crystal; case; method; remark; shortest bond length Al-O [Å]; longest bond length Al-O [Å]; bond length Al-Br (to the adsorbate) [Å]
hydroxylated α-Al2O3(0001) (5.1 terminal OH/nm², 5.1 bridging OH/nm²); "surface Al atom (bonded to 4 O, and to Br of the adsorbate; 1.6 Å below the adsorbate-free surface's top heavy atom) beside reacted HBr (split into Br (on Al) and H (on O)), surface coverage 0.73 nm⁻²"; r2SCAN+rVV10; other products may be lower; 1.74; 2.01; 2.47